First-principles data

gas-phase ion-pair formation e⁻ + Hf(MeCp)2Me(OMe) → Hf(MeCp)Me(OMe)⁺ + MeCp⁻ + e⁻
functional: B2GP-PLYP-D3(BJ)//ωB97X-D3(BJ)
remark: not checked against measurements
thermochemical threshold Eth(0 K): 8.30 eV

gas-phase ion-pair formation e⁻ + PH2(OEt) → PH(OEt)⁺ + H⁻ + e⁻
functional: r²SCAN-D4//ωB97X-D3(BJ)
remark: not checked against measurements
thermochemical threshold Eth(0 K): 10.31 eV